Compound; Space group; Functional; Result; experimental value
Ba3SrIr2O9; P-3m1, #164; r²SCAN; "magnetisation 0.21 T; spin polarisation at Fermi level -100 %"; -
Ca7ZrN6; Ibam; r²SCAN shifted to the HSE06 gap; "calculated onset above band gap 0.45 eV; onset of direct absorption at 10 per μm 3.31 eV; direct absorption at 589 nm 0.00 per μm; efficiency of an ideal solar cell 0.5 μm thick by direct absorption 10.1 %"; -
Li2CuO2; C2/m, #12; r²SCAN; "shear modulus 54.0 GPa; Young's modulus 137 GPa; Poisson ratio 0.27; density 3.98 g/cm³; hydrostatic bulk modulus 88.1 GPa; universal anisotropy index 1.8"; Li2CuO2 (Immm): density 3.68 g/cm³ (single crystal, X-ray diffraction)
Rb6PaO6; R-3; r²SCAN; "electrons per atom (filled shells, Rb 4p) 5.9; band centre from the Fermi level (filled shells, Rb 4p) -10.44 eV; electrons per atom (filled shells, Pa 6d) 1.8; band centre from the Fermi level (filled shells, Pa 6d) -2.12 eV; electrons per atom (filled shells, Pa 5f) 1.6; band centre from the Fermi level (filled shells, Pa 5f) -1.14 eV"; -
RbAgPu2S4; Cmcm, #63; HSE06; calculated band gap 1.12 eV; -
La2Co3RuAs4; P-4m2, #115; r²SCAN; net magnetic moment 0.00 μB/atom; -
ZrCr2; Cmcm, #63; r²SCAN; formation energy 0.13 eV/atom; -
GeVTe6; C2/m, #12; r²SCAN+rVV10; "bulk over shear modulus 1.61; longitudinal sound speed 2.71 km/s; transverse sound speed 1.58 km/s; mean sound speed 1.75 km/s; Debye temperature 169 K; minimum lattice thermal conductivity 0.34 W/(m K)"; -